Calculated properties

Cs2SiH4F2 (space group #12) was studied in DFT (r2SCAN), where its conduction-band effective mass equals 0.73 m_0.
Within hybrid DFT (HSE06), KCaCl3 (potassium calcium chloride) (space group #63) is found to have a calculated direct gap Eg^dir of 6.94 eV and a calculated Eg (with SOC) of 6.85 eV.